Simulation summary

Within HSE, Al2AgTlF8 (I4/mmm) (remark: doubtful: it includes the strain energy of another functional's geometry) is found to have an alloy formation enthalpy from the P4/mmm parent compounds TlAlF4 and AgAlF4 of 0.166 meV/atom.